First-principles data

When the B_C-Sn_C associate in cubic diamond (C) (charge 0, spin 1/2, about C3v symmetry, nucleus: C with 4 C at 1.51 to 1.56 Å, 4.37 Å from the atom with the most spin, mean of 3 alike) is calculated with HSE06, the smallest-magnitude principal value of the ¹³C hyperfine tensor is 2.33 MHz, the middle principal component of the carbon-13 HFC tensor (ordered by magnitude) is 2.51 MHz, the principal ¹³C hyperfine coupling constant of largest magnitude is 7.09 MHz and the core polarisation term of the ¹³C isotropic HFCC is -1.33 MHz.
When a defect pair of carbon-site chlorine and silicon-site vanadium in 4H-SiC (4H polytype, charge +1, spin 3/2, on the quasi-cubic site of C and the quasi-cubic site of Si, about Cs symmetry, nucleus: C with 4 Si at 1.87 to 1.89 Å, 5.9 Å from the atom with the most spin) is calculated with HSE06, the smallest-magnitude principal value of the ¹³C hyperfine tensor is 9.23 MHz, the middle principal component of the carbon-13 HFC tensor (ordered by magnitude) is 9.24 MHz, the principal ¹³C hyperfine coupling constant of largest magnitude is 10.6 MHz and the core polarisation term of the ¹³C isotropic HFCC is -0.04 MHz.